DFT results

HSE06 run on C10H14O4Pt [P-1, No. 2] finished: computed E_g = 3.55 eV
HSEsol run on FeCuS3 [R-3] finished: computed E_g = 0.00 eV
HSE12 run on Al2GaPt6Zn3 [Cmmm, No. 65] finished: computed E_g = 0.00 eV
GGA-PBEsol run on URh2Si2 [Fmmm], +1.5% biaxial strain in the (110) plane finished: computed E_g = 0.00 eV